Computed values

Zr4SnPN2 [P-6m2] by PBEsol => elastic modulus C$_{33}$ 301.6 GPa, elastic modulus C$_{44}$ 121.6 GPa, VRH Poisson's ratio 0.263, aggregate compressional wave velocity V$_{P}$ 6.468 km/s, transverse sound velocity v$_{t}$ of the polycrystalline aggregate 3.670 km/s, elastic Debye temperature θ$_{D}$ 483.4 K
Cr2GaN [R3m], (11-20) surface, 5.7 Å film by PBEsol+DMFT => highest long-lived on-site d-electron moment in the paramagnetic (PM) phase 2.876 μB, largest instantaneous d-shell magnetic moment 3.254 μB